Simulation summary

DFT (r2SCAN) run on tetragonal titanium niobium nitride (TiNbN2) [I4_1/amd, no. 141] finished: density of states within about 0.2 eV of the Fermi level = 0.451 states/eV per atom, energy relative to the C2/m structure = 2.28 meV/atom